{"formula": "Pca2_1 ZrO2 (011) slab in vacuum (8 cation layers)", "case": "polar axis c, with 4 H2O taken up on each face per 38 Å² cell", "xc": "LDA on r2SCAN+rVV10 geometries", "remark": "not checked against measurements; includes the effect of the field from its faces' net charge", "slab energy in excess of the bulk crystal and free H2O at 0 K, divided by the total area of both surfaces [J/m2]": -0.835, "relative energy (references: bulk monoclinic P21/c and free H2O, 0 K) [meV per cation]": -206.4}
{"formula": "a free-standing (001) film of 2 cation layers cut from antipolar orthorhombic (Pbca) Hf0.5Zr0.5O2", "case": "indexed on a 10.0 × 5.2 × 5.1 Å cell, Hf and Zr in alternate planes, bare", "xc": "PBEsol on r2SCAN+rVV10 geometries", "remark": "not checked against measurements; the film left that phase as it relaxed, and what it became depends on the search", "slab energy in excess of the bulk crystal divided by the total area of both surfaces [J/m2]": 1.393, "energy with respect to the bulk monoclinic (P21/c) phase [meV per cation]": 1182.2, "abs. face-to-face vacuum-level offset [eV]": 0.57}
{"formula": "a free-standing (111) film of 5 cation layers cut from polar orthorhombic (Pca21) HfO2", "case": "polar axis c, with 1 NH3 taken up on each face per 45 Å² cell", "xc": "one-shot HSE06 on r2SCAN+rVV10 orbitals and geometries", "remark": "not checked against measurements; includes the effect of the field from its faces' net charge", "slab energy in excess of the bulk crystal and free NH3 at 0 K, divided by the total area of both surfaces [J/m2]": 0.921, "relative energy (references: bulk monoclinic P21/c and free NH3, 0 K) [meV per cation]": 330.2, "average adsorption energy E_ads per NH3 molecule, referenced to the clean slab (negative if favourable) [eV]": -1.221}